Compound; Space group; Theory; R(450 nm) [%]; R(550 nm) [%]; R(633 nm) [%]; R(650 nm) [%]
Cu2GeTe2; C2/c; r2SCAN+rVV10; 49; 52; 54; 53